When an arsenic substitutional on sulfur (As$_\text{S}$) (site 3 of 6) in Ge$_3$Bi$_2$S$_6$ (Cm) (sublattice concentration 1/18) is calculated with HSE06 (remark: doubtful: it includes the strain energy of another functional's geometry), the substitution energy is 0.2 eV.
When the (0 1 0) face of Sr$_6$S$_5$Se (C2/m) (slab thickness = 12.7 Å) is calculated with PBEsol, the theoretical smallest direct gap is 2.170 eV.
We ran HSE06 on RuSn$_2$ (I4/mcm) and found that its formation energy is -0.2 eV per atom.
We ran r2SCAN on a neutral vacant nickel site (Va$_\text{Ni}$) (site 2 of 4) in TaNi$_9$Si$_2$ (P4/mmm) (48-atom host supercell) and found that its mean outward shift of the defect site's first shell of neighbours is -0.042 Å and its largest shift of a host atom is 0.080 Å.
We ran PBEsol on a selenium substitutional on chlorine (Se$_\text{Cl}$) in La$_3$Ga$_4$Cl (I4/mcm) (sublattice concentration 1/4) and found that its substitution energy is -0.1 eV.
When the (1 0 0) face of BaSr$_8$Ca$_4$ (I4/m) (slab thickness = 7.4 Å) is calculated with r2SCAN, the work function is 2.6 eV.
When Ta3Pt4 (I4/mmm) is calculated with r²SCAN+SOC, the density of states within about 0.2 eV of the Fermi level is 0.454 states/eV per atom.
We ran r2SCAN on Al$_3$Ga$_2$N$_3$As$_2$ (C2) (remark: doubtful) and found that its electron effective mass is 0.16 electron masses.
We ran PBEsol on barium at the potassium position (Ba$_{K}$) in I$_{3}$K$_{2}$Rb (Immm, No. 71) (1-in-10 replacement) (remark: doubtful: it relaxed to a cell whose proportions differ from the given one's by over 8%) and found that its substitution energy is 0.7 eV.
We ran r2SCAN on the (10-10) face of TaMo$_7$ (R-3m) (slab thickness = 6.4 Å) and found that its surface energy is 3.3 J/m².
We ran PET-MAD-S 1.6 (machine-learned potential) on MgPd$_5$Al$_4$ (P4/mmm) and found that its bulk modulus is 127 GPa.
When Fe$_3$CoNi (R3m) is calculated with PET-OMat-S (machine-learned potential) (remark: not the ground state), the lowest optical phonon at the zone centre (negative if imaginary) is 29.29 cm⁻¹.
We ran BEEF-vdW on the (0 1 0) face of YPtAg (Cmcm) (slab thickness = 4.8 Å) (remark: doubtful: it includes the strain energy of another functional's geometry) and found that its surface energy is 1.5 J/m².
When the (10-10) face of AuBi (P6$_3$/mmc) (slab thickness = 15.9 Å) is calculated with PET-OMat-S (machine-learned potential), the surface energy is 0.3 J/m².
We ran vdW-DF2 on the (0001) surface of ZrTi6Ge4 (R-3m) (14.0 Å film) and found that its work function is 4.9 eV.
When Sc$_2$Ga$_3$AlN$_6$ (P2/m) is calculated with r2SCAN, the theoretical widest gap near the Fermi level is 0.907 eV and the theoretical gap between filled and empty levels is 0.907 eV.
When ordered Ta$_{0.625}$Nb$_{0.375}$C (R-3m) is calculated with MS0, the density of states within about 0.4 eV of the Fermi level is 0.324 states/eV per atom.
When the (1 0 0) face of Ca$_2$Pt$_2$Ge (Fdd2) (slab thickness = 9.7 Å) is calculated with PBEsol, the surface energy is 1.3 J/m².
When Ni9Ag2AuC3 (P-3m1) is calculated with PBEsol, the density of states within about 0.4 eV of the Fermi level is 0.809 states/eV per atom, the spin polarisation near the Fermi level is -6.63 %, the largest spin moment on one atom is 0.177 μB and the energy of mixing from Ni3AuC and Ni3AgC in the Pm-3m structure is -0.726 meV/atom.
We ran LDA on the (10-10) face of MgScNi (P-62m) (slab thickness = 18.2 Å) and found that its density of states within about 0.2 eV of the Fermi level is 0.860 states/eV per atom.
When a rhenium substitutional on manganese (Re$_\text{Mn}$) in rhombohedral lanthanum cobalt manganite (sublattice concentration 1/4) is calculated with r²SCAN+rVV10 (remark: doubtful), the density of states within about 0.4 eV of the Fermi level is 0.145 states/eV per atom, the spin polarisation near the Fermi level is -57.02 %, the net spin moment of the cell is 17.29 μB and the largest spin moment on one atom is 2.924 μB.
When a neutral vacant oxygen site (Va$_\text{O}$) (site 2 of 2) in α-CuP$_2$O$_4$H$_4$ (44-atom host supercell, chemical potentials taken from the elemental phases) is calculated with LDA (remark: doubtful: it includes the strain energy of another functional's geometry), the formation energy is 3.4 eV.
When lanthanum stannate pyrochlore is calculated with PBEsol, the lattice constant a is 10.70 Å. Experimentally, it has a = 10.703 Å (pyrochlore, neutron powder diffraction).
When the (100) surface of Ti2Mo3Si3 (Ibam) (9.6 Å film) is calculated with HSE06 (remark: doubtful: it includes the strain energy of another functional's geometry), the surface energy is 2.9 J/m².